When wurtzite MgTe(11-20) [P63mc] (20.5 Å thick) is calculated with r2SCAN, the electron affinity is 2.93 eV.
We ran PBE on the (100) surface of Li3PS2Se2 [P-421m] (15.4 Å film) and found that its electron affinity is 4.06 eV.
When SiO2(100) [Pna21] (5.1 Å thick) is calculated with LAK, the electron affinity is 2.77 eV. Experiment gives SiO2 (phase not stated) an electron affinity of 0.9 eV.
When the (11-20) surface of CsKBr2 [P-3m1] (7.1 Å film) is calculated with vdW-DF2, the electron affinity is 1.50 eV.